DFT results

Calculations on the prereaction complex for the ligand exchange RhCl(CO)2(g) + Ga(CH3)3(g) → Rh(CH3)(CO)2(g) + Ga(CH3)2Cl(g) (singlet state) with ωB97M-V//ωB97X-D3(BJ) (remark: not checked against measurements) yield a H(298 K) − ΣH(free reactants, 298 K) of -116.9 kJ/mol.

With r2SCAN-D4//ωB97X-D3(BJ), we obtain for the reactant complex of the gas-phase ligand exchange Cu(iPr-amd) + SiH2Cl2 → CuH + SiHCl2N(C(CH3)(NCH(CH3)2))(CH(CH3)2) (singlet; iPr-amd: N,N'-diisopropylacetamidinate) (remark: not checked against measurements) a H(298 K) − ΣH(free reactants, 298 K) of -96.5 kJ/mol.

Calculations on the encounter complex in the gas-phase protolytic reaction of RuO(NH2)F3 with NH3 yielding RuO(NH2)2F2 and HF (singlet state) with ωB97M-V//ωB97X-D3(BJ) (remark: not checked against measurements) yield a H(298 K) − ΣH(free reactants, 298 K) of -70.0 kJ/mol.

Calculations on the reactant complex of the gas-phase ligand exchange Ru(Me-amd)2(CO)2 + AlCl3 → Ru(Me-amd)Cl(CO)2 + Al(Me-amd)Cl2 (singlet; Me-amd: N,N'-dimethylacetamidinate) with ωB97M-V//ωB97X-D3(BJ) (remark: not checked against measurements) yield a H(298 K) − ΣH(free reactants, 298 K) of -181.3 kJ/mol.